DFT results

[r2SCAN+rVV10] amorphous HfO2 with a surface F density of 6.7 nm⁻², reaction Ru(dmbd)(CO)3 → Ru(dmbd)(CO)2* + CO (Ru(dmbd)(CO)3 = tricarbonyl(2,3-dimethylbutadiene)ruthenium), 1.19 nm² supercell (remark: one patch of a glass that a learned potential made; the slab has a lower form): Bader charge of the reacting F atom at the transition state = -0.79 e, Bader charge of the reacting Ru atom at the transition state = 0.77 e, Bader charge of the reacting C atom at the transition state = 1.04 e
[rev-vdW-DF2//r2SCAN+rVV10] pristine (100) surface of TiN, reaction MoO2Cl2 → MoO2Cl* + Cl* at a full inhibitor layer of isopropanol (bound by iPrOH → C3H7O* + ½ H2; 5.0 per nm²), 1.78 nm² supercell (remark: not checked against measurements): reaction energy (from the separated reactants to the adsorbed products) = -0.25 eV